Simulation summary

w-AlN, Fe interstitial defect, charge +3, 1 unpaired electron
functional: HSE06
Fe–N distance to the 3 nearest N neighbors: 2.00 Å
harmonic iron–nitrogen stretch constant for the 3 closest nitrogen atoms: 6.6 eV/Å²
d(Fe–N) for the 4th–6th nearest N atoms: 2.15 Å
bond-stretching force constant k between Fe and its 4th through 6th closest N atoms: 1.3 eV/Å²
Fe–Al distance to the 3 nearest Al neighbors: 2.22 Å
harmonic iron–aluminum stretch constant for the 3 closest aluminum atoms: 11.7 eV/Å²